{"formula": "BaAsS3", "sg": "P21/c", "case": "electrons", "xc": "r2SCAN + spin-orbit coupling", "Seebeck coefficient S at T = 300 K and doping concentration 1e+18 cm⁻³ [μV/K]": -694, "Seebeck coefficient S at T = 300 K and doping concentration 1e+19 cm⁻³ [μV/K]": -496, "Seebeck coefficient S at T = 300 K and doping concentration 1e+20 cm⁻³ [μV/K]": -299, "Seebeck coefficient S at T = 300 K and doping concentration 1e+21 cm⁻³ [μV/K]": -112}